Computed values

MgTaB4 [Immm]
functional: r²SCAN
Ta 5d partial density of states at the Fermi level per eV per Ta atom: 0.55
B 2p partial density of states at the Fermi level per eV per B atom: 0.099

orthorhombic FeGe2MnSc2 [Ibam]
functional: r²SCAN
maximum spin moment within an atomic sphere: 3.56 μB

tetragonal Ge4Ir3La2Nb [P-4m2]
functional: r²SCAN
EFG Vzz (La): 3.53 ×10²¹ V/m²
La-site field-gradient asymmetry parameter: 0.21
magnitude of CQ(La): 17.6 MHz
position of the highest-frequency peak in the lanthanum NQR spectrum: 3.75 MHz
EFG Vzz (Nb): 3.40 ×10²¹ V/m²
Nb-site field-gradient asymmetry parameter: 0.00

tetragonal FeGe2IrY [I-4m2]
functional: r²SCAN
Curie-Weiss temperature θCW: -651 K